According to RPBE, H diffusion along the Σ5 (310)[001] symmetric tilt grain boundary in fcc Au (remark: the same calculation in r2SCAN missed its lab check) has an energy change on segregation from the lowest-energy site in bulk Au (negative if energetically favourable) of -0.34 eV.